DFT results

Hg2HF5 (Cmcm, No. 63) | DFT-r2SCAN | first-neighbor distance r(H–F): 1.14 Å | first-neighbor distance r(Hg–F): 2.18 Å
PbN2S2 (P212121) | r2SCAN+rVV10 | first-neighbor distance r(N–S): 1.54 Å | first-neighbor distance r(Pb–N): 2.41 Å
BiAt (C2/m, No. 12) | r2SCAN+rVV10 | nearest-neighbour spacing d(Bi–Bi): 3.04 Å | first-neighbor distance r(Bi–At): 3.19 Å
Cu3YSr2O7 (Pmmm, No. 47) | DFT-r2SCAN | first-neighbor distance r(Cu–O): 1.84 Å | first-neighbor distance r(Y–O): 2.36 Å | first-neighbor distance r(Sr–O): 2.67 Å
Ir6Sr5O18 (Im-3, No. 204) | DFT-r2SCAN | first-neighbor distance r(Ir–O): 1.96 Å | first-neighbor distance r(Sr–O): 2.48 Å
AuS2Br2 (P-1, No. 2) | r2SCAN+rVV10 | nearest-neighbour spacing d(S–S): 1.97 Å | first-neighbor distance r(Au–S): 2.36 Å | first-neighbor distance r(Au–Br): 2.44 Å
SrMgIr2Si (P4/nmm) | DFT-r2SCAN | first-neighbor distance r(Ir–Si): 2.39 Å | first-neighbor distance r(Mg–Ir): 2.72 Å | first-neighbor distance r(Sr–Ir): 3.13 Å
Fe5VTi4 (P4/mmm, No. 123) | DFT-r2SCAN | first-neighbor distance r(V–Fe): 2.54 Å | first-neighbor distance r(Ti–Fe): 2.57 Å